When a (100)-oriented FeBi₂F₈ surface (space group C2/m, no. 12) (9.3 Å thick film) is calculated with DFT-PBEsol, the workfunction is 3.12 eV.
When the (010) surface of Ti2HfMoC4 (space group C2/m) (4.6 Å film) is calculated with r2SCAN+SOC, the workfunction is 3.96 eV.
We ran DFT-r2SCAN on a (11-20)-oriented HgSbAs surface (space group P3m1, no. 156) (15.8 Å thick film) and found that its workfunction is 4.24 eV.
We ran HSE03 on the (101) surface of La2Sb (space group P4/nmm) (16.4 Å film) and found that its workfunction is 2.49 eV.